Simulation summary

At the r2SCAN+rVV10//rev-vdW-DF2 level, the reaction Ni(EtCp)2(g) → Ni(s) + 19/2 C(s) + 9/2 CH4(g) (remark: this method missed its lab check, putting depositions too far uphill) shows a reaction energy (electronic) of -5.61 eV, a Gibbs free energy of reaction at 200 °C and 1 bar partial pressure of each gas of -7.66 eV, a Gibbs free energy of reaction at 300 °C and 1 bar partial pressure of each gas of -8.03 eV and a Gibbs free energy of reaction at 400 °C and 1 bar partial pressure of each gas of -8.39 eV.
At the HSE06 hybrid DFT level, a V_N–F complex near the Si3N4/polar GaN interface (1.4 Å into the GaN from interface 1, the Ga face, (0001), of GaN against Si3N4) (remark: one site in one model; a lower state of another sort isn't counted; not checked against measurements) shows a F trapping energy relative to the F interstitial 4.9 Å into GaN (positive = bound), EF = EC of GaN of 2.43 eV.